Relaxed structures from a DFT study of these cases:
- interstitial O in Mo2C (Pbcn)
- a neutral C vacancy in Mo2C (Pbcn)
- O trapped at a vacancy of C in Mo2C (Pbcn)
- a neutral Mo vacancy in Mo2C (Pbcn)
- O trapped at a vacancy of Mo in Mo2C (Pbcn)
- O migration by the interstitial mechanism in Mo2C (Pbcn)

They can include metastable forms, forms that only their symmetry keeps from distorting, and reference structures, such as a clean host or a free molecule. Many lattices were held, and may come from another functional. Learned potentials proposed many of the starting structures, and made any amorphous part.

A supercell (48 C, 95 Mo and 1 O atoms), relaxed in r2SCAN:
144
Lattice="0 -6.053 -10.4277 0 -6.053 10.4277 -14.1713 -6.053 0" pbc="T T T"
C -9.446 -9.819 -9.125
C -2.317 -6.823 -9.148
Mo -10.609 -11.359 -8.238
Mo -5.942 -8.342 -8.214
Mo -1.171 -5.375 -8.246
Mo -13.021 -12.843 -7.43
Mo -8.253 -9.828 -7.405
Mo -3.577 -6.779 -7.427
C -11.815 -11.367 -6.531
C -9.453 -8.339 -6.515
C -4.722 -8.334 -6.515
C -2.359 -5.313 -6.529
Mo -10.598 -12.841 -5.631
Mo -10.645 -9.826 -5.631
Mo -5.928 -9.816 -5.631
Mo -5.889 -6.791 -5.619
Mo -1.165 -6.804 -5.629
Mo -12.967 -14.395 -4.791
Mo -13.01 -11.378 -4.817
Mo -8.297 -11.372 -4.809
Mo -12.956 -8.336 -4.816
Mo -8.25 -8.338 -4.801
Mo -3.531 -8.326 -4.79
Mo -3.557 -5.301 -4.794
C -11.806 -12.848 -3.917
C -7.086 -12.839 -3.913
C -14.164 -9.834 -3.935
C -9.447 -9.822 -3.911
C -4.724 -9.818 -3.916
C -0.005 -9.82 -3.906
C -7.095 -6.795 -3.914
C -2.365 -6.791 -3.904
Mo -10.645 -14.39 -3.019
Mo -10.592 -11.376 -3.023
Mo -5.875 -11.355 -3.021
Mo -10.639 -8.33 -3.032
Mo -5.931 -8.337 -3.016
Mo -1.201 -8.329 -3.026
Mo -5.913 -5.308 -3.033
Mo -1.141 -5.334 -3.022
Mo -1.105 -2.309 -3.012
Mo -12.902 -9.85 -2.251
Mo -12.988 -15.883 -2.183
Mo -13.002 -12.854 -2.191
Mo -8.293 -12.835 -2.193
Mo -8.248 -9.816 -2.192
Mo -3.532 -9.813 -2.192
Mo -8.289 -6.795 -2.188
Mo -3.572 -6.746 -2.192
Mo -3.56 -3.734 -2.205
C -9.441 -14.386 -1.306
C -11.799 -11.375 -1.298
C -2.33 -11.389 -1.298
C -7.09 -11.348 -1.301
C -14.01 -8.357 -1.322
C -9.447 -8.34 -1.303
C -4.72 -8.322 -1.307
C -0.013 -8.329 -1.298
C -7.09 -5.309 -1.301
C -2.364 -5.279 -1.306
O -2.332 -2.294 -1.295
Mo -10.646 -15.868 -0.408
Mo -10.607 -12.854 -0.413
Mo -5.909 -12.819 -0.401
Mo -10.652 -9.817 -0.405
Mo -5.921 -9.811 -0.404
Mo -1.219 -9.831 -0.423
Mo -10.596 -6.79 -0.419
Mo -5.88 -6.783 -0.414
Mo -1.156 -6.764 -0.417
Mo -5.963 -3.769 -0.399
Mo -1.138 -3.749 -0.413
Mo -12.915 -17.357 0.449
Mo -12.979 -14.396 0.416
Mo -8.25 -14.389 0.416
Mo -12.986 -11.365 0.429
Mo -8.29 -11.358 0.416
Mo -3.501 -11.369 0.416
Mo -12.918 -8.357 0.38
Mo -8.247 -8.335 0.417
Mo -3.51 -8.341 0.409
Mo -8.288 -5.316 0.421
Mo -3.575 -5.313 0.42
Mo -3.535 -2.251 0.444
C -11.802 -12.853 1.309
C -7.097 -12.841 1.313
C -14.167 -9.803 1.304
C -9.448 -9.814 1.311
C -4.698 -9.834 1.294
C -0.035 -9.85 1.294
C -11.813 -6.8 1.292
C -7.071 -6.794 1.306
C -2.365 -6.792 1.301
C -4.717 -3.744 1.304
Mo -10.649 -14.389 2.194
Mo -10.6 -11.364 2.203
Mo -5.886 -11.355 2.19
Mo -10.638 -8.33 2.197
Mo -5.919 -8.343 2.192
Mo -1.201 -8.339 2.187
Mo -5.882 -5.301 2.194
Mo -1.15 -5.318 2.19
Mo -1.223 -2.289 2.218
Mo -12.973 -15.87 3.003
Mo -13.011 -12.843 3.018
Mo -8.291 -12.848 3.026
Mo -12.982 -9.818 3.024
Mo -8.243 -9.82 3.024
Mo -3.519 -9.811 3.021
Mo -8.274 -6.802 3.019
Mo -3.556 -6.786 3.03
Mo -3.504 -3.731 3.009
C -14.169 -14.387 3.902
C -11.808 -11.364 3.911
C -7.081 -11.366 3.909
C -14.158 -8.336 3.919
C -9.447 -8.337 3.909
C -4.72 -8.336 3.909
C -7.083 -5.312 3.911
C -2.36 -5.306 3.908
Mo -10.613 -12.853 4.81
Mo -10.647 -9.819 4.796
Mo -5.922 -9.819 4.797
Mo -1.207 -9.804 4.796
Mo -5.879 -6.787 4.801
Mo -1.157 -6.802 4.816
Mo -1.205 -3.768 4.803
Mo -13.015 -11.352 5.622
Mo -8.294 -11.367 5.621
Mo -8.251 -8.333 5.625
Mo -3.514 -8.33 5.634
Mo -3.555 -5.317 5.644
C -11.831 -12.84 6.533
C -9.45 -9.816 6.511
C -4.728 -9.826 6.519
C -2.353 -6.816 6.558
Mo -10.61 -11.357 7.406
Mo -5.976 -8.353 7.389
Mo -1.179 -5.312 7.428
Mo -13.033 -12.827 8.231
Mo -8.251 -9.817 8.227
Mo -3.621 -6.683 8.245
C -11.804 -11.364 9.118
C -4.832 -8.31 9.12

A supercell (48 C, 95 Mo and 1 O atoms), relaxed in r2SCAN:
144
Lattice="0 -6.053 -10.4277 0 -6.053 10.4277 -14.1713 -6.053 0" pbc="T T T"
Mo -12.927 -11.397 -10.003
C -9.441 -9.811 -9.13
C -2.529 -6.817 -9.057
O -0.03 -6.8 -9.123
Mo -10.576 -11.35 -8.237
Mo -5.946 -8.348 -8.229
Mo -1.247 -5.371 -8.215
Mo -12.961 -12.829 -7.419
Mo -8.248 -9.823 -7.403
Mo -3.658 -6.755 -7.347
C -11.804 -11.368 -6.52
C -4.739 -8.354 -6.504
C -9.459 -8.339 -6.516
C -2.388 -5.301 -6.5
Mo -10.583 -12.837 -5.614
Mo -10.652 -9.821 -5.625
Mo -5.939 -9.818 -5.616
Mo -5.912 -6.806 -5.617
Mo -1.159 -6.792 -5.619
Mo -12.965 -14.386 -4.816
Mo -13.024 -11.387 -4.82
Mo -8.288 -11.367 -4.803
Mo -12.97 -8.341 -4.802
Mo -8.251 -8.337 -4.803
Mo -3.527 -8.341 -4.789
Mo -3.566 -5.308 -4.777
C -14.162 -15.874 -3.907
C -11.81 -12.843 -3.913
C -7.082 -12.849 -3.909
C -9.447 -9.823 -3.91
C -4.725 -9.826 -3.911
C -7.089 -6.792 -3.901
C -2.362 -6.794 -3.904
C -0.009 -3.772 -3.924
Mo -10.644 -14.39 -3.022
Mo -10.601 -11.366 -3.02
Mo -5.865 -11.375 -3.017
Mo -10.65 -8.335 -3.028
Mo -5.931 -8.343 -3.015
Mo -1.195 -8.333 -3.027
Mo -5.884 -5.308 -3.023
Mo -1.144 -5.326 -3.016
Mo -1.181 -2.312 -3.01
Mo -12.975 -15.89 -2.187
Mo -13.004 -12.851 -2.189
Mo -8.285 -12.841 -2.197
Mo -12.965 -9.807 -2.193
Mo -8.237 -9.818 -2.2
Mo -3.516 -9.798 -2.2
Mo -8.274 -6.795 -2.189
Mo -3.557 -6.788 -2.186
Mo -3.508 -3.741 -2.181
C -14.165 -14.393 -1.301
C -9.437 -14.382 -1.311
C -11.813 -11.361 -1.306
C -7.081 -11.363 -1.303
C -2.317 -11.418 -1.291
C -9.436 -8.348 -1.313
C -4.726 -8.336 -1.305
C -7.077 -5.306 -1.304
C -2.356 -5.303 -1.305
C -0.062 -2.223 -1.289
Mo -10.624 -15.863 -0.429
Mo -5.889 -12.851 -0.414
Mo -10.613 -12.85 -0.413
Mo -10.649 -9.822 -0.425
Mo -5.926 -9.82 -0.409
Mo -1.229 -9.824 -0.434
Mo -10.553 -6.787 -0.449
Mo -5.883 -6.793 -0.416
Mo -1.163 -6.804 -0.423
Mo -5.925 -3.759 -0.422
Mo -1.188 -3.75 -0.422
Mo -12.928 -8.36 0.297
Mo -12.973 -14.434 0.412
Mo -8.242 -14.389 0.411
Mo -8.283 -11.369 0.412
Mo -3.527 -11.371 0.392
Mo -13.015 -11.345 0.41
Mo -8.236 -8.348 0.416
Mo -3.516 -8.344 0.414
Mo -8.277 -5.308 0.412
Mo -3.558 -5.318 0.412
Mo -3.523 -2.291 0.432
C -11.83 -12.852 1.29
C -7.091 -12.845 1.308
C -0.03 -9.884 1.282
C -9.445 -9.832 1.302
C -4.712 -9.838 1.292
C -11.687 -6.827 1.284
C -7.075 -6.795 1.301
C -2.354 -6.804 1.309
C -4.712 -3.759 1.294
C -0.009 -3.715 1.295
Mo -10.65 -14.385 2.184
Mo -10.617 -11.366 2.193
Mo -5.895 -11.362 2.203
Mo -10.623 -8.364 2.207
Mo -1.21 -8.38 2.183
Mo -5.923 -8.345 2.188
Mo -5.89 -5.304 2.186
Mo -1.162 -5.303 2.192
Mo -1.313 -2.307 2.233
Mo -12.97 -15.878 2.999
Mo -8.292 -12.853 3.027
Mo -13.021 -12.846 3.013
Mo -13.003 -9.827 3.018
Mo -8.244 -9.827 3.023
Mo -3.553 -9.809 3.027
Mo -8.275 -6.803 3.018
Mo -3.563 -6.787 3.018
Mo -3.517 -3.765 3.024
C -14.163 -14.394 3.894
C -11.817 -11.366 3.905
C -7.086 -11.367 3.917
C -9.442 -8.343 3.916
C -4.732 -8.331 3.915
C -7.083 -5.314 3.909
C -2.361 -5.313 3.909
C 0.001 -2.268 3.904
Mo -10.62 -12.85 4.804
Mo -10.649 -9.826 4.796
Mo -5.934 -9.814 4.811
Mo -1.206 -9.821 4.777
Mo -5.884 -6.788 4.802
Mo -1.161 -6.806 4.798
Mo -1.195 -3.769 4.797
Mo -13.017 -11.361 5.619
Mo -8.292 -11.364 5.632
Mo -8.237 -8.34 5.629
Mo -3.517 -8.335 5.63
Mo -3.549 -5.312 5.64
C -11.834 -12.846 6.533
C -9.452 -9.818 6.516
C -4.716 -9.81 6.527
C -2.345 -6.809 6.541
Mo -10.614 -11.359 7.402
Mo -5.928 -8.341 7.418
Mo -1.181 -5.308 7.423
Mo -13.048 -12.849 8.234
Mo -8.237 -9.816 8.229
Mo -3.595 -6.711 8.226
C -11.808 -11.368 9.129
C -4.696 -8.307 9.127
